amorphous SiO2 with 4.1 OH per nm², inhibitor layer of trichloro(propyl)silane (bound by Si(nPr)Cl3 + H* → SiC3H7Cl2* + HCl), 1.45 nm² cell
functional: HSE06-D3(BJ)//r2SCAN+rVV10
remark: r2SCAN+rVV10 missed its lab check on layers' densities and losses; one patch of a glass that a learned potential made; the slab has a lower form; this layer may not form
saturated surface coverage, with filling stopped when sites run out or the energy gain per further molecule is more than 0.5 eV below that of the first: 2.1 molecules per nm²